- hafnium pyrovanadate (HfV₂O₇) (space group C2/c), helium at an interstitial site: r²SCAN (remark: in a cell of 20 atoms) binding energy of one added He atom -0.03 eV, volume that one added He atom takes up 1.9 Å³
- Si₅O₄N₄ (space group Pmc2₁), helium at an interstitial site: r²SCAN binding energy of one added He atom -0.27 eV
- Sc₃ZrN (space group Pm-3m), helium at an interstitial site: r²SCAN binding energy of one added He atom -2.06 eV, volume that one added He atom takes up 4.4 Å³, change of the cell's net moment with one He atom added 0.65 μB
- Zr₃Ti₂Si₃ (space group P6₃/mcm), helium at an interstitial site: r²SCAN binding energy of one added He atom -2.38 eV, volume that one added He atom takes up 5.1 Å³, change of the cell's net moment with one He atom added 0.00 μB
- LuV₆S₈ (space group P2/c), helium at an interstitial site: r²SCAN binding energy of one added He atom -0.43 eV, volume that one added He atom takes up 3.9 Å³, change of the cell's net moment with one He atom added 1.01 μB
- NaZr₆Co₃NiSiAs₆ (space group P3m1), helium at an interstitial site: r²SCAN binding energy of one added He atom -0.34 eV, volume that one added He atom takes up 4.2 Å³, change of the cell's net moment with one He atom added 0.00 μB
- CuW₂O₆ (space group R32), helium at an interstitial site: r²SCAN binding energy of one added He atom -0.41 eV, volume that one added He atom takes up 3.1 Å³, change of the cell's net moment with one He atom added 0.00 μB
- NaZr₈TaC₈Sb₂ (space group R-3m), helium at an interstitial site: r²SCAN binding energy of one added He atom -0.99 eV, volume that one added He atom takes up 5.3 Å³, change of the cell's net moment with one He atom added 0.00 μB
- MgHf₄Nb₆Sn₄C₈ (space group P2/m), helium at an interstitial site: r²SCAN binding energy of one added He atom -0.59 eV, volume that one added He atom takes up 5.1 Å³
- chalcopyrite magnesium silicon phosphide, helium at an interstitial site: r²SCAN binding energy of one added He atom -0.89 eV, volume that one added He atom takes up 4.5 Å³, change of the cell's net moment with one He atom added 0.00 μB
- BaTa₃W₃N₉ (space group P31m), helium at an interstitial site: r²SCAN binding energy of one added He atom -0.11 eV, volume that one added He atom takes up 0.9 Å³, change of the cell's net moment with one He atom added -0.04 μB
- Al₃(CN₂)₃N (space group R3), helium at an interstitial site: r²SCAN (remark: in a cell of 26 atoms) binding energy of one added He atom -0.03 eV, volume that one added He atom takes up 0.7 Å³